Simulation summary

HfO2(-111) (monoclinic, chlorinated surface, 9.2 Cl/nm²), reaction Hf* + 4 Cl* + 2 Hhfac(g) → Hf vacancy + HfCl2(hfac)2(g) + 2 HCl(g) at a top Hf atom (originally bonded to 4 O and 3 Cl), periodic surface cell, 1.31 nm² in area by rev-vdW-DF2//r2SCAN+rVV10 (remark: r2SCAN+rVV10 missed its lab check on which materials etch; includes the strain of a crowded layer; may include a rearrangement of the surface) => ΔE_rxn per atom removed (overall reaction) 0.11 eV